Computed values

tetragonal zirconium oxide, +1.5% isotropic strain within the (110) plane by PET-OMat-S (machine-learned potential) -> strain energy E<sub>s</sub> 5.562 meV atom⁻¹, mean in-plane stress σ<sub>∥</sub> (positive = tensile) 4.888 GPa
MoTe4Br (P-1), at 4 GPa by PBE -> hole eff. mass (directional harmonic avg.) 0.595 mₑ
HfMoN2F2 (P-4m2), on the lattice of HfZrN2F2 by rVV10 (remark: doubtful: the gap is so narrow that the bands may be crossed or inverted) -> computed band-gap energy 0.1 eV
Co<sub>3</sub>IrSi<sub>8</sub> (Cmmm) by SevenNet-l3i5 (machine-learned potential) -> shear modulus (VRH average) 25.57 GPa, Young's modulus (Voigt–Reuss–Hill average) 72.96 GPa